Calculated properties

With PBEsol, we obtain for HfTiZnGa in I-4m2 a lowest zone-centre optic mode frequency (negative when imaginary) of 155.5 cm-1, an e-ph resistivity at 300 K (I ∥ ab) of 24.12 μΩ·cm, a c-axis ρ_e-ph at 300 K of 68.30 μΩ·cm, an electron-phonon coupling strength λ of 0.393 and an electron MFP at 300 K of 4.330 nm.
With PET-MAD-S 1.6 (machine-learned potential), we obtain for ordered PbS0.5Se0.5 in I4_1/amd (under an applied pressure of 2 GPa) a lowest zone-centre optic mode frequency (negative when imaginary) of 35.82 cm-1.
Calculations on CaMgIn2 in Fm-3m with PBEsol yield a lowest zone-centre optic mode frequency (negative when imaginary) of 82.76 cm-1.
With SevenNet-0+D3(BJ) (machine-learned potential), we obtain for orthorhombic Sb2Se3 in Pnma (-1% biaxial strain in the (010) plane) a lowest zone-centre optic mode frequency (negative when imaginary) of 18.03 cm-1.
With MACE-MPA-0 (machine-learned potential), we obtain for AlPOS3 in P1 a lowest zone-centre optic mode frequency (negative when imaginary) of 77.53 cm-1.
Calculations on Ti8Mo2NiPd in I4/mmm with EAM (force field) yield a lowest zone-centre optic mode frequency (negative when imaginary) of 71.51 cm-1.
Calculations on BeHgGeS4 in I-4 (keeping the BeHgGeSe4 lattice) with HSE06 yield a lowest zone-centre optic mode frequency (negative when imaginary) of 45.08 cm-1.
With r2SCAN, we obtain for TiNb3C2P2 in P3m1 a lowest zone-centre optic mode frequency (negative when imaginary) of 130.7 cm-1.
With EAM (force field), we obtain for Au3Ag4 in Immm (+2.4% uniaxial strain parallel to [010]) a lowest zone-centre optic mode frequency (negative when imaginary) of 31.71 cm-1.
Calculations on Li2LaS3 in P-3m1 with HSE06 yield a lowest zone-centre optic mode frequency (negative when imaginary) of -32.13 cm-1.
Calculations on Pd2AgB in R3m with PBEsol yield a lowest zone-centre optic mode frequency (negative when imaginary) of 75.61 cm-1, an e-ph resistivity at 300 K (I ∥ ab) of 9.364 μΩ·cm, a c-axis ρ_e-ph at 300 K of 6.025 μΩ·cm, an electron-phonon coupling strength λ of 0.228 and an electron MFP at 300 K of 17.07 nm.
With SevenNet-l3i5+D3(BJ) (machine-learned potential), we obtain for Sb2SnSe5 in P1 (under biaxial strain of -1.6% in the (001) plane) a lowest zone-centre optic mode frequency (negative when imaginary) of 22.71 cm-1.
With PET-OMat-S (machine-learned potential), we obtain for ordered Sr0.5Ca1.5Pb3Ga in R3m a lowest zone-centre optic mode frequency (negative when imaginary) of -36.59 cm-1.
Calculations on chalcopyrite CuGaSe2 (under biaxial strain of +1% in the (100) plane) with r2SCAN yield a lowest zone-centre optic mode frequency (negative when imaginary) of 66.11 cm-1.
With PBEsol, we obtain for V6NiPt in Pm-3 (on the lattice of Ta6NiPt) a lowest zone-centre optic mode frequency (negative when imaginary) of 63.71 cm-1.
With r2SCAN, we obtain for Sr3Ca3GeS8 in R-3m a lowest zone-centre optic mode frequency (negative when imaginary) of 73.76 cm-1.
With HSE06, we obtain for Ni2CuSn in P6_3/mmc a lowest zone-centre optic mode frequency (negative when imaginary) of 48.75 cm-1.
With PET-OMAD-S (machine-learned potential), we obtain for TiWGeSi3 in P4mm a lowest zone-centre optic mode frequency (negative when imaginary) of 161.2 cm-1.
With r2SCAN, we obtain for Cd2Hg2ZnSe5 in R3m (+2.4% biaxial strain in the (10-10) plane, other dimensions held) a lowest zone-centre optic mode frequency (negative when imaginary) of 20.38 cm-1.
Calculations on Al2SSe2 in Cc with PBEsol yield a lowest zone-centre optic mode frequency (negative when imaginary) of 66.19 cm-1, an average high-frequency dielectric constant of 5.816 and a long-wavelength refractive index n_∞ averaged over polarisation directions of 2.412.
Calculations on ordered In0.8Al0.2P in R3m with PET-OMAD-S (machine-learned potential) yield a lowest zone-centre optic mode frequency (negative when imaginary) of 39.65 cm-1, an isotropic average of the lattice thermal conductivity tensor at 300 K of 28.83 W/m-K, a κ_lat ⊥ c at 300 K of 32.56 W/m-K and an average lattice thermal conductivity of the isotopically pure crystal at 300 K of 28.94 W/m-K.
Calculations on RbKNaSb in P6_3mc with PET-OMAD-S (machine-learned potential) yield a lowest zone-centre optic mode frequency (negative when imaginary) of 36.18 cm-1.
Calculations on MgAgAl4 in C2/m with PET-OMat-S (machine-learned potential) yield a lowest zone-centre optic mode frequency (negative when imaginary) of 75.12 cm-1.
Calculations on Al3NAs2 in P3m1 with PBEsol yield a lowest zone-centre optic mode frequency (negative when imaginary) of 59.64 cm-1.